Simulation summary

Calculations on gaseous VO(OiPr)⁺ (cation of: isopropoxooxovanadium) with ωB97M-V//ωB97X-D3(BJ) yield a spin multiplicity of the ground state of 2.
Calculations on Al(Me-amd)(C2H5) on IrAl(110) terminated by both Al and Ir (Me-amd: N,N'-dimethylacetamidinate) with optB88-vdW//rev-vdW-DF2 (remark: the same calculation in rev-vdW-DF2 missed its lab check) yield an energy of formation from Al(s), CH4(g), NH3(g) and H2(g) of 2.26 eV.